DFT results

Within DFT (PBE), the (010) surface of Nb6AsP5 (Imm2) (10.0 Å film) (remark: doubtful: it includes the strain energy of another functional's geometry) is found to have a surface formation energy of 2.64 J/m².
Within EAM (force field), the (010) surface of CoNiCu (Imm2) (3.6 Å film) is found to have a surface formation energy of 1.86 J/m².